[MACE-MPA-0 (machine-learned potential)] tetragonal TiV (P4/nmm): G_VRH = 16.59 GPa, Young's modulus E in the Hill approximation = 47.28 GPa, C11 = 150.5 GPa, C12 = 68.96 GPa, C13 = 80.92 GPa, C33 = 191.7 GPa
[r2SCAN] monoclinic Cu3Ag3Sn2Sb2 (Pm): G_VRH = 18.66 GPa, Young's modulus E in the Hill approximation = 51.92 GPa, largest normal-mode wavenumber at the simulation cell's Brillouin-zone center = 180.3 cm^-1, Poisson's ratio (Voigt–Reuss–Hill average) = 0.391, polycrystalline longitudinal sound velocity = 3.510 km/s, polycrystalline transverse sound velocity = 1.486 km/s
[PET-MAD-S 1.6 (machine-learned potential)] monoclinic Ta3NbN5 (Cm): G_VRH = 127.4 GPa, Young's modulus E in the Hill approximation = 329.4 GPa, largest normal-mode wavenumber at the simulation cell's Brillouin-zone center = 638.8 cm^-1, energy of mixing ΔE_mix (reference states: Ta4N5 and Nb4N5, both in space group I4/m) = -11.04 meV/atom, Poisson's ratio (Voigt–Reuss–Hill average) = 0.293, polycrystalline longitudinal sound velocity = 6.128 km/s
[PBEsol] monoclinic Mg5VO6 (C2/m): G_VRH = 118.8 GPa, Young's modulus E in the Hill approximation = 287.4 GPa, maximum atom-resolved spin moment = 2.287 μ_B, Poisson's ratio (Voigt–Reuss–Hill average) = 0.209, polycrystalline longitudinal sound velocity = 9.053 km/s, polycrystalline transverse sound velocity = 5.489 km/s
[PET-OMAD-S (machine-learned potential)] monoclinic Y3Sc3C2 (C2): G_VRH = 34.70 GPa, Young's modulus E in the Hill approximation = 87.14 GPa, largest normal-mode wavenumber at the simulation cell's Brillouin-zone center = 501.1 cm^-1, energy of mixing ΔE_mix (reference states: Y3C and Sc3C, both in space group Immm) = 32.12 meV/atom, Poisson's ratio (Voigt–Reuss–Hill average) = 0.256, polycrystalline longitudinal sound velocity = 5.084 km/s
[PET-OMat-S (machine-learned potential)] triclinic Ag4Zn4Al3GaTe12 (P1): G_VRH = 16.96 GPa, Young's modulus E in the Hill approximation = 44.75 GPa, largest normal-mode wavenumber at the simulation cell's Brillouin-zone center = 317.4 cm^-1, energy of mixing ΔE_mix (reference states: AgZnGaTe3 and AgZnAlTe3, both in space group Cm) = -0.040 meV/atom, Poisson's ratio (Voigt–Reuss–Hill average) = 0.319, polycrystalline longitudinal sound velocity = 3.469 km/s
[SevenNet-0 (machine-learned potential)] orthorhombic Ga5PAs3Sb (Imm2): G_VRH = 23.64 GPa, Young's modulus E in the Hill approximation = 62.24 GPa, Poisson's ratio (Voigt–Reuss–Hill average) = 0.317, Vickers hardness H_V from an empirical formula = 3.569 GPa, polycrystalline longitudinal sound velocity = 4.201 km/s, polycrystalline transverse sound velocity = 2.176 km/s
[MACE-MPA-0 (machine-learned potential)] La3MnInS7 (P63) (remark: not the ground state): G_VRH = 23.53 GPa, Young's modulus E in the Hill approximation = 60.46 GPa, C11 = 79.83 GPa, C12 = 23.95 GPa, C13 = 37.86 GPa, C33 = 62.95 GPa
[PET-OMAD-S (machine-learned potential)] monoclinic KNa2H3Cl6 (C2/m): G_VRH = 3.58 GPa, Young's modulus E in the Hill approximation = 9.91 GPa, largest normal-mode wavenumber at the simulation cell's Brillouin-zone center = 1148 cm^-1, energy of mixing ΔE_mix (reference states: KHCl2 and NaHCl2, both in space group R-3m) = 2.245 meV/atom, Poisson's ratio (Voigt–Reuss–Hill average) = 0.384, polycrystalline longitudinal sound velocity = 3.396 km/s
[PET-OMat-S (machine-learned potential)] Ag2Ga4As2Se3S (C2): G_VRH = 23.20 GPa, Young's modulus E in the Hill approximation = 60.82 GPa, largest normal-mode wavenumber at the simulation cell's Brillouin-zone center = 289.0 cm^-1, energy of mixing ΔE_mix (reference states: AgGa2AsSe2 and AgGa2AsS2, both in space group I-4m2) = -0.033 meV/atom, Poisson's ratio (Voigt–Reuss–Hill average) = 0.311, polycrystalline longitudinal sound velocity = 4.054 km/s
[PBEsol] TaNbP2 (C2): G_VRH = 121.3 GPa, Young's modulus E in the Hill approximation = 305.2 GPa, Poisson's ratio (Voigt–Reuss–Hill average) = 0.258
[rigid-ion Morse (force field)] monoclinic Ca3MgTi4O12 (Pm): G_VRH = 100.4 GPa, Young's modulus E in the Hill approximation = 254.4 GPa, largest normal-mode wavenumber at the simulation cell's Brillouin-zone center = 856.7 cm^-1, Poisson's ratio (Voigt–Reuss–Hill average) = 0.267, polycrystalline longitudinal sound velocity = 8.901 km/s, polycrystalline transverse sound velocity = 5.019 km/s